Relaxed structures from a DFT study of a neutral Be atom on Al's site in clean AlN(11-20)

They can include metastable forms, forms that only their symmetry keeps from distorting, and reference structures, such as a clean host or a free molecule. Many lattices were held, and may come from another functional. Learned potentials proposed many of the starting structures, and made any amorphous part.

A slab (63 Al, 1 Be, 16 H and 64 N atoms, net moment 1 μB), relaxed in r2SCAN+rVV10 with the first 32 atoms held:
144
Lattice="10.7519 0 0 0 9.9456 0 0 0 25" pbc="T T F"
H 1.041 1.994 6
H 6.417 1.994 6
H 4.335 4.48 6
H 9.71 4.48 6
H 1.041 6.966 6
H 6.417 6.966 6
H 4.335 9.453 6
H 9.71 9.453 6
H 4.064 2.213 6.469
H 9.44 2.213 6.469
H 1.312 4.699 6.469
H 6.688 4.699 6.469
H 4.064 7.186 6.469
H 9.44 7.186 6.469
H 1.312 9.672 6.469
H 6.688 9.672 6.469
Al 3.584 0 7.3
Al 8.96 0 7.3
N 3.584 1.898 7.3
N 8.96 1.898 7.3
Al 1.792 2.486 7.3
Al 7.168 2.486 7.3
N 1.792 4.385 7.3
N 7.168 4.385 7.3
Al 3.584 4.973 7.3
Al 8.96 4.973 7.3
N 3.584 6.871 7.3
N 8.96 6.871 7.3
Al 1.792 7.459 7.3
Al 7.168 7.459 7.3
N 1.792 9.357 7.3
N 7.168 9.357 7.3
Al 0.872 0.027 8.841
Al 6.248 0.027 8.841
Al 4.504 2.512 8.841
Al 9.88 2.513 8.842
Al 0.871 4.999 8.84
Al 6.248 4.998 8.841
Al 4.504 7.486 8.838
Al 9.88 7.486 8.841
N 0.911 1.914 8.864
N 6.287 1.914 8.865
N 4.466 4.4 8.862
N 9.841 4.401 8.864
N 0.91 6.887 8.863
N 6.286 6.887 8.862
N 4.466 9.374 8.864
N 9.841 9.374 8.865
Al 3.577 0.023 10.405
Al 8.953 0.022 10.406
N 3.591 1.918 10.388
N 8.967 1.918 10.39
Al 1.8 2.508 10.405
Al 7.176 2.508 10.406
N 1.785 4.405 10.386
N 7.162 4.404 10.386
Al 3.576 4.994 10.4
Al 8.952 4.994 10.406
N 3.589 6.891 10.382
N 8.966 6.891 10.387
Al 1.799 7.481 10.402
Al 7.176 7.481 10.401
N 1.786 9.378 10.388
N 7.162 9.377 10.388
Al 0.893 0.022 11.945
Al 6.27 0.023 11.944
Al 4.484 2.507 11.945
Al 9.86 2.508 11.947
N 4.477 4.404 11.943
Al 0.891 4.994 11.942
Al 6.269 4.991 11.944
N 0.897 6.892 11.948
N 6.274 6.89 11.945
Al 4.483 7.481 11.934
Al 9.859 7.48 11.942
N 0.9 1.919 11.954
N 6.277 1.919 11.954
N 9.852 4.406 11.954
N 4.478 9.378 11.953
N 9.853 9.378 11.954
Al 3.582 0.022 13.506
Al 8.961 0.022 13.508
N 3.586 1.915 13.497
N 8.965 1.917 13.5
Al 1.796 2.508 13.507
Al 7.173 2.508 13.508
N 1.789 4.404 13.492
N 7.168 4.403 13.493
Al 3.582 4.991 13.493
Al 8.958 4.989 13.511
N 3.583 6.892 13.481
N 8.96 6.89 13.495
Al 1.794 7.479 13.497
Al 7.172 7.477 13.489
N 1.791 9.376 13.497
N 7.169 9.374 13.497
Al 0.894 0.025 15.04
Al 6.27 0.026 15.037
Al 4.49 2.502 15.041
Al 9.863 2.51 15.046
N 4.471 4.398 15.026
Al 0.892 4.986 15.04
N 0.905 6.89 15.046
N 6.272 6.882 15.037
Al 4.482 7.485 15.015
Al 9.867 7.477 15.032
N 0.912 1.923 15.062
N 6.288 1.918 15.06
N 9.845 4.409 15.065
Al 6.268 4.969 15.053
N 4.474 9.383 15.062
N 9.848 9.378 15.062
N 3.607 1.909 16.633
N 8.962 1.907 16.616
N 1.812 4.389 16.604
N 7.141 4.404 16.621
Al 3.603 4.975 16.628
N 3.572 6.87 16.558
N 8.972 6.874 16.61
Al 1.802 7.47 16.628
Al 7.211 7.462 16.566
N 7.17 9.343 16.612
N 1.798 9.366 16.611
Al 3.579 0.01 16.668
Al 8.948 0.014 16.658
Al 1.821 2.495 16.66
Al 7.182 2.522 16.665
Al 8.916 4.97 16.671
Be 6.091 5.004 17.799
Al 6.097 0.109 17.95
N 6.199 6.693 17.946
Al 4.563 7.51 17.949
Al 0.738 0.111 17.969
Al 10.021 2.604 17.971
Al 4.696 2.678 17.953
Al 0.752 5.081 17.953
Al 10.041 7.565 17.957
N 0.901 1.875 18.142
N 6.276 1.857 18.132
N 9.871 4.37 18.139
N 4.599 4.45 18.063
N 0.921 6.85 18.129
N 9.858 9.328 18.143
N 4.494 9.273 18.15

A slab (63 Al, 1 Be, 16 H and 64 N atoms, net moment 1 μB), relaxed in r2SCAN+rVV10 with the first 32 atoms held:
144
Lattice="10.7519 0 0 0 9.9456 0 0 0 25" pbc="T T F"
H 1.041 1.994 6
H 6.417 1.994 6
H 4.335 4.48 6
H 9.71 4.48 6
H 1.041 6.966 6
H 6.417 6.966 6
H 4.335 9.453 6
H 9.71 9.453 6
H 4.064 2.213 6.469
H 9.44 2.213 6.469
H 1.312 4.699 6.469
H 6.688 4.699 6.469
H 4.064 7.186 6.469
H 9.44 7.186 6.469
H 1.312 9.672 6.469
H 6.688 9.672 6.469
Al 3.584 0 7.3
Al 8.96 0 7.3
N 3.584 1.898 7.3
N 8.96 1.898 7.3
Al 1.792 2.486 7.3
Al 7.168 2.486 7.3
N 1.792 4.385 7.3
N 7.168 4.385 7.3
Al 3.584 4.973 7.3
Al 8.96 4.973 7.3
N 3.584 6.871 7.3
N 8.96 6.871 7.3
Al 1.792 7.459 7.3
Al 7.168 7.459 7.3
N 1.792 9.357 7.3
N 7.168 9.357 7.3
Al 0.872 0.026 8.841
Al 6.248 0.026 8.841
Al 4.505 2.512 8.841
Al 9.88 2.512 8.841
Al 0.872 4.998 8.841
Al 6.248 4.998 8.841
Al 4.505 7.485 8.84
Al 9.88 7.485 8.84
N 0.91 1.914 8.864
N 6.287 1.914 8.867
N 4.466 4.4 8.864
N 9.842 4.4 8.863
N 0.91 6.887 8.863
N 6.286 6.886 8.863
N 4.466 9.373 8.863
N 9.842 9.373 8.863
Al 3.577 0.021 10.404
Al 8.953 0.021 10.403
N 3.591 1.917 10.387
N 8.966 1.917 10.387
Al 1.8 2.507 10.404
Al 7.175 2.506 10.412
N 1.787 4.404 10.387
N 7.162 4.402 10.387
Al 3.577 4.993 10.405
Al 8.952 4.993 10.404
N 3.59 6.89 10.386
N 8.966 6.89 10.385
Al 1.8 7.48 10.403
Al 7.175 7.48 10.403
N 1.787 9.377 10.386
N 7.162 9.377 10.386
Al 0.893 0.02 11.942
Al 6.269 0.019 11.943
N 0.898 1.917 11.95
Al 4.484 2.505 11.943
Al 9.858 2.506 11.943
N 9.854 4.404 11.949
Al 0.892 4.993 11.942
Al 6.27 4.989 11.945
N 6.274 6.887 11.948
Al 4.484 7.477 11.941
Al 9.859 7.478 11.941
N 9.854 9.375 11.948
N 6.276 1.916 11.966
N 4.477 4.402 11.953
N 0.9 6.89 11.95
N 4.478 9.375 11.951
Al 3.583 0.016 13.502
Al 8.958 0.016 13.499
N 3.582 1.913 13.491
N 8.96 1.911 13.489
Al 1.789 2.505 13.503
Al 7.176 2.501 13.532
N 1.792 4.402 13.494
N 7.17 4.395 13.491
Al 3.582 4.99 13.503
Al 8.959 4.989 13.502
N 3.585 6.887 13.493
N 8.961 6.887 13.49
Al 1.794 7.478 13.502
Al 7.168 7.47 13.501
N 1.792 9.375 13.494
N 7.167 9.37 13.49
Al 0.887 0.02 15.032
Al 6.272 0.029 15.028
Al 4.494 2.503 15.022
Al 9.836 2.502 15.043
N 9.853 4.402 15.047
Al 0.889 4.99 15.034
Al 6.277 4.952 15.045
N 6.278 6.864 15.044
Al 4.492 7.469 15.029
Al 9.861 7.474 15.032
N 9.848 9.377 15.05
N 0.896 1.919 15.051
N 6.278 1.918 15.095
N 4.463 4.401 15.06
N 0.908 6.891 15.053
N 4.474 9.371 15.056
Al 3.566 0 16.64
Al 8.93 0.047 16.624
N 3.572 1.894 16.585
N 8.901 1.931 16.589
Al 1.785 2.495 16.642
Be 7.264 2.566 16.573
N 7.172 4.338 16.595
N 1.792 4.393 16.613
Al 8.932 4.944 16.64
Al 3.567 4.991 16.646
N 8.965 6.85 16.592
N 3.584 6.882 16.61
Al 7.194 7.434 16.617
Al 1.798 7.467 16.648
N 7.184 9.318 16.562
N 1.788 9.362 16.61
Al 6.152 0.039 17.894
N 6.294 1.864 17.879
Al 4.635 2.636 17.862
Al 9.98 2.594 17.929
Al 6.143 5.08 17.92
Al 9.999 7.567 17.946
Al 0.709 0.11 17.953
Al 0.719 5.086 17.963
Al 4.651 7.565 17.955
N 0.869 1.876 18.121
N 4.5 4.375 18.143
N 9.844 4.361 18.143
N 6.284 6.849 18.123
N 0.886 6.855 18.136
N 4.505 9.345 18.131
N 9.825 9.337 18.12

A slab (63 Al, 1 Be, 16 H and 64 N atoms, net moment 1 μB), relaxed in r2SCAN+rVV10 with the first 32 atoms held:
144
Lattice="10.7519 0 0 0 9.9456 0 0 0 25" pbc="T T F"
H 1.041 1.994 6
H 6.417 1.994 6
H 4.335 4.48 6
H 9.71 4.48 6
H 1.041 6.966 6
H 6.417 6.966 6
H 4.335 9.453 6
H 9.71 9.453 6
H 4.064 2.213 6.469
H 9.44 2.213 6.469
H 1.312 4.699 6.469
H 6.688 4.699 6.469
H 4.064 7.186 6.469
H 9.44 7.186 6.469
H 1.312 9.672 6.469
H 6.688 9.672 6.469
Al 3.584 0 7.3
Al 8.96 0 7.3
N 3.584 1.898 7.3
N 8.96 1.898 7.3
Al 1.792 2.486 7.3
Al 7.168 2.486 7.3
N 1.792 4.385 7.3
N 7.168 4.385 7.3
Al 3.584 4.973 7.3
Al 8.96 4.973 7.3
N 3.584 6.871 7.3
N 8.96 6.871 7.3
Al 1.792 7.459 7.3
Al 7.168 7.459 7.3
N 1.792 9.357 7.3
N 7.168 9.357 7.3
Al 0.871 0.025 8.841
Al 6.249 0.024 8.843
Al 4.506 2.51 8.842
Al 9.879 2.511 8.843
Al 0.869 4.997 8.842
Al 6.251 4.995 8.849
Al 4.506 7.482 8.841
Al 9.879 7.483 8.842
N 0.91 1.912 8.861
N 6.287 1.912 8.863
N 4.466 4.397 8.862
N 9.84 4.399 8.864
N 0.91 6.885 8.861
N 6.287 6.884 8.86
N 4.467 9.37 8.86
N 9.842 9.371 8.861
Al 3.577 0.016 10.402
Al 8.952 0.016 10.402
N 3.589 1.912 10.384
N 8.966 1.912 10.385
Al 1.799 2.504 10.403
Al 7.175 2.504 10.411
N 1.785 4.4 10.386
N 7.159 4.399 10.395
Al 3.576 4.99 10.406
Al 8.949 4.988 10.41
N 3.589 6.885 10.383
N 8.966 6.885 10.384
Al 1.799 7.476 10.402
Al 7.175 7.473 10.406
N 1.786 9.372 10.383
N 7.163 9.37 10.383
Al 0.891 0.014 11.939
Al 6.274 0.007 11.945
N 0.898 1.911 11.949
Al 4.489 2.494 11.939
Al 9.854 2.501 11.944
Al 0.89 4.985 11.944
N 0.899 6.882 11.947
N 6.271 6.878 11.943
Al 4.488 7.469 11.938
Al 9.857 7.468 11.942
N 4.479 9.367 11.945
N 9.855 9.368 11.946
N 6.277 1.906 11.956
N 4.477 4.389 11.95
N 9.849 4.397 11.956
Al 6.273 4.98 11.977
Al 3.588 0.004 13.498
Al 8.948 0.003 13.494
N 3.592 1.904 13.492
N 8.951 1.902 13.488
Al 1.802 2.495 13.495
Al 7.159 2.531 13.516
N 1.806 4.392 13.491
N 7.136 4.411 13.535
Al 3.605 4.982 13.505
Al 8.92 4.974 13.511
N 3.585 6.873 13.486
N 8.965 6.872 13.488
Al 7.161 7.425 13.513
Al 1.799 7.466 13.495
N 7.169 9.336 13.483
N 1.795 9.364 13.487
Al 0.889 0.004 15.021
N 0.906 1.902 15.043
N 6.282 1.868 15.048
Al 4.518 2.51 15.014
Al 9.861 2.487 15.018
N 9.857 4.384 15.038
Al 0.884 4.978 15.013
Be 6.288 5.009 14.984
N 6.281 6.825 15.049
N 0.908 6.877 15.048
Al 4.518 7.43 15.015
Al 9.861 7.46 15.022
N 4.474 9.34 15.043
N 9.85 9.36 15.043
Al 6.27 9.925 15.015
N 4.535 4.402 15.061
N 7.169 4.37 16.511
N 3.58 1.877 16.574
N 8.964 1.879 16.589
Al 1.802 2.476 16.625
Al 7.19 2.5 16.597
N 1.789 4.376 16.592
Al 3.543 4.998 16.551
Al 8.932 4.957 16.605
N 3.578 6.872 16.602
N 8.967 6.855 16.595
Al 7.181 7.425 16.592
Al 1.796 7.459 16.637
N 1.789 9.35 16.597
N 7.177 9.325 16.585
Al 3.571 9.926 16.612
Al 8.949 9.931 16.629
Al 6.17 5.096 17.82
Al 6.141 0.08 17.931
Al 4.647 2.487 17.922
Al 10.01 2.581 17.942
Al 0.713 5.071 17.933
Al 4.645 7.585 17.93
Al 0.734 0.099 17.951
N 4.531 4.304 17.995
Al 10.01 7.552 17.951
N 0.9 1.868 18.125
N 6.299 1.854 18.113
N 9.84 4.346 18.111
N 0.895 6.834 18.13
N 6.263 6.841 18.12
N 4.487 9.349 18.12
N 9.854 9.321 18.128

A slab (63 Al, 1 Be, 16 H and 64 N atoms, net moment 1 μB), relaxed in r2SCAN+rVV10 with the first 32 atoms held:
144
Lattice="10.7519 0 0 0 9.9456 0 0 0 25" pbc="T T F"
H 1.041 1.994 6
H 6.417 1.994 6
H 4.335 4.48 6
H 9.71 4.48 6
H 1.041 6.966 6
H 6.417 6.966 6
H 4.335 9.453 6
H 9.71 9.453 6
H 4.064 2.213 6.469
H 9.44 2.213 6.469
H 1.312 4.699 6.469
H 6.688 4.699 6.469
H 4.064 7.186 6.469
H 9.44 7.186 6.469
H 1.312 9.672 6.469
H 6.688 9.672 6.469
Al 3.584 0 7.3
Al 8.96 0 7.3
N 3.584 1.898 7.3
N 8.96 1.898 7.3
Al 1.792 2.486 7.3
Al 7.168 2.486 7.3
N 1.792 4.385 7.3
N 7.168 4.385 7.3
Al 3.584 4.973 7.3
Al 8.96 4.973 7.3
N 3.584 6.871 7.3
N 8.96 6.871 7.3
Al 1.792 7.459 7.3
Al 7.168 7.459 7.3
N 1.792 9.357 7.3
N 7.168 9.357 7.3
Al 0.872 0.024 8.841
Al 6.246 0.021 8.845
Al 4.504 2.51 8.845
Al 9.883 2.511 8.839
Al 0.872 4.997 8.84
Al 6.246 4.997 8.84
Al 4.503 7.484 8.84
Al 9.88 7.483 8.841
N 0.914 1.912 8.864
N 6.285 1.909 8.867
N 4.466 4.398 8.862
N 9.843 4.399 8.86
N 0.91 6.885 8.862
N 6.285 6.886 8.862
N 4.464 9.371 8.863
N 9.842 9.371 8.862
Al 3.58 0.017 10.407
Al 8.949 0.015 10.401
N 3.602 1.913 10.398
N 8.966 1.909 10.376
Al 1.805 2.5 10.406
Al 7.176 2.498 10.409
N 1.786 4.397 10.384
N 7.163 4.394 10.379
Al 3.576 4.987 10.402
Al 8.95 4.989 10.398
N 3.588 6.885 10.385
N 8.962 6.886 10.383
Al 1.798 7.476 10.402
Al 7.17 7.475 10.407
N 1.786 9.372 10.387
N 7.157 9.375 10.395
Al 0.881 0.007 11.938
N 0.888 1.904 11.944
Al 9.846 2.494 11.936
N 4.472 4.39 11.947
N 9.852 4.391 11.941
Al 0.886 4.983 11.935
Al 6.269 4.953 11.944
N 0.891 6.881 11.945
N 6.272 6.858 11.947
Al 4.489 7.468 11.937
Al 9.849 7.469 11.942
Al 6.281 0.043 11.961
N 6.318 1.937 12.003
Al 4.516 2.496 11.958
N 4.487 9.371 11.951
N 9.84 9.369 11.954
Be 7.336 2.622 13.2
Al 8.92 0.039 13.491
N 3.573 1.891 13.486
N 8.885 1.933 13.468
Al 1.779 2.486 13.491
N 7.171 4.31 13.473
N 1.784 4.383 13.487
Al 8.943 4.947 13.495
Al 3.573 4.974 13.487
N 3.576 6.868 13.482
N 8.952 6.853 13.487
Al 7.165 7.443 13.494
Al 1.786 7.461 13.494
N 7.154 9.338 13.498
N 1.784 9.357 13.487
Al 3.576 9.937 13.495
N 0.873 1.899 15.037
Al 4.432 2.494 15.021
Al 9.816 2.486 15
N 4.459 4.38 15.044
Al 6.274 4.92 14.997
Al 0.878 4.968 15.023
N 6.276 6.834 15.041
N 0.894 6.87 15.044
Al 4.48 7.429 15.023
Al 9.849 7.459 15.018
N 4.457 9.328 15.048
N 9.828 9.364 15.035
Al 0.871 9.944 15.019
Al 6.257 9.892 15.029
N 9.839 4.383 15.051
N 6.182 1.831 15.242
N 3.543 1.87 16.587
N 8.964 1.873 16.603
Al 1.771 2.468 16.628
N 1.778 4.364 16.597
N 7.171 4.375 16.603
Al 3.557 4.952 16.634
Al 8.952 4.963 16.637
N 3.572 6.845 16.598
N 8.961 6.851 16.597
Al 1.791 7.439 16.634
Al 7.176 7.414 16.631
N 1.772 9.334 16.592
N 7.169 9.303 16.593
Al 3.549 9.919 16.626
Al 8.94 9.92 16.633
Al 7.225 2.505 16.658
Al 6.103 0.05 17.921
Al 4.609 2.565 17.917
Al 6.097 5.067 17.942
Al 4.623 7.544 17.949
Al 0.725 0.083 17.954
Al 10.021 2.573 17.952
Al 0.729 5.06 17.957
Al 10.01 7.545 17.955
N 0.895 1.849 18.135
N 6.252 1.832 18.085
N 4.475 4.326 18.12
N 9.847 4.338 18.133
N 0.892 6.826 18.132
N 6.257 6.829 18.13
N 4.461 9.314 18.122
N 9.843 9.312 18.131

A slab (63 Al, 1 Be, 16 H and 64 N atoms, net moment 1 μB), relaxed in r2SCAN+rVV10 with the first 32 atoms held:
144
Lattice="10.7519 0 0 0 9.9456 0 0 0 25" pbc="T T F"
H 1.041 1.994 6
H 6.417 1.994 6
H 4.335 4.48 6
H 9.71 4.48 6
H 1.041 6.966 6
H 6.417 6.966 6
H 4.335 9.453 6
H 9.71 9.453 6
H 4.064 2.213 6.469
H 9.44 2.213 6.469
H 1.312 4.699 6.469
H 6.688 4.699 6.469
H 4.064 7.186 6.469
H 9.44 7.186 6.469
H 1.312 9.672 6.469
H 6.688 9.672 6.469
Al 3.584 0 7.3
Al 8.96 0 7.3
N 3.584 1.898 7.3
N 8.96 1.898 7.3
Al 1.792 2.486 7.3
Al 7.168 2.486 7.3
N 1.792 4.385 7.3
N 7.168 4.385 7.3
Al 3.584 4.973 7.3
Al 8.96 4.973 7.3
N 3.584 6.871 7.3
N 8.96 6.871 7.3
Al 1.792 7.459 7.3
Al 7.168 7.459 7.3
N 1.792 9.357 7.3
N 7.168 9.357 7.3
Al 0.872 0.026 8.84
Al 6.245 0.029 8.835
Al 4.505 2.515 8.838
Al 9.88 2.515 8.84
Al 0.874 4.993 8.847
Al 4.506 7.48 8.84
Al 9.887 7.479 8.837
N 0.91 1.914 8.863
N 6.288 1.915 8.864
N 4.469 4.397 8.856
N 9.833 4.401 8.872
Al 6.25 4.987 8.872
N 0.912 6.882 8.86
N 6.287 6.879 8.857
N 4.468 9.37 8.862
N 9.843 9.369 8.861
Al 3.576 0.021 10.397
Al 8.959 0.02 10.401
N 3.593 1.916 10.385
N 8.965 1.915 10.383
Al 1.803 2.508 10.403
Al 7.174 2.51 10.407
N 1.807 4.402 10.388
N 7.127 4.411 10.448
Al 3.617 4.981 10.416
Al 8.925 4.981 10.422
N 3.587 6.881 10.381
N 8.973 6.881 10.381
Al 1.798 7.471 10.398
Al 7.204 7.474 10.358
N 1.788 9.37 10.382
N 7.167 9.374 10.377
Al 0.897 0.011 11.94
Al 6.27 -0.001 11.939
N 0.902 1.907 11.945
N 6.276 1.892 11.945
Al 4.493 2.506 11.938
Al 9.864 2.501 11.937
N 4.56 4.408 11.944
N 9.864 4.394 11.943
Be 6.272 4.598 11.933
Al 0.902 4.986 11.937
N 0.901 6.884 11.946
N 6.279 7.105 11.949
Al 4.435 7.471 11.939
Al 9.862 7.469 11.939
N 4.473 9.371 11.947
N 9.857 9.368 11.946
N 7.133 4.403 13.414
Al 3.582 0.011 13.504
Al 8.966 0.011 13.497
N 3.589 1.907 13.486
N 8.96 1.907 13.485
Al 1.799 2.499 13.495
Al 7.169 2.502 13.489
N 1.812 4.394 13.479
Al 3.621 4.972 13.478
Al 8.931 4.971 13.471
N 3.583 6.873 13.491
N 8.97 6.872 13.491
Al 1.793 7.462 13.502
Al 7.2 7.465 13.544
N 1.794 9.362 13.49
N 7.173 9.365 13.494
Al 0.893 0.006 15.031
Al 6.266 0.007 15.034
N 0.907 1.907 15.044
N 6.283 1.906 15.041
Al 4.487 2.492 15.03
Al 9.862 2.495 15.025
N 4.472 4.388 15.047
N 9.841 4.393 15.028
Al 0.894 4.974 15.017
Al 6.264 4.969 14.982
Al 4.488 7.46 15.03
Al 9.87 7.458 15.032
N 4.473 9.362 15.049
N 9.851 9.361 15.047
N 0.909 6.874 15.051
N 6.283 6.871 15.054
N 3.586 1.885 16.597
N 8.962 1.885 16.592
Al 1.806 2.478 16.639
Al 7.184 2.481 16.633
N 1.79 4.373 16.592
N 7.167 4.374 16.569
Al 3.571 4.964 16.634
Al 8.946 4.964 16.625
N 3.588 6.861 16.6
N 8.964 6.86 16.597
Al 1.808 7.449 16.643
Al 7.184 7.447 16.647
N 1.793 9.346 16.601
N 7.169 9.344 16.599
Al 3.572 9.935 16.645
Al 8.949 9.935 16.64
Al 0.735 5.065 17.949
Al 6.115 5.063 17.933
Al 0.737 0.093 17.958
Al 6.116 0.094 17.957
Al 4.642 2.58 17.953
Al 10.015 2.579 17.95
Al 4.644 7.549 17.959
Al 10.017 7.551 17.957
N 0.897 1.861 18.127
N 6.277 1.862 18.122
N 4.482 4.346 18.121
N 9.852 4.346 18.116
N 0.899 6.831 18.131
N 6.277 6.828 18.132
N 4.484 9.317 18.132
N 9.855 9.318 18.129
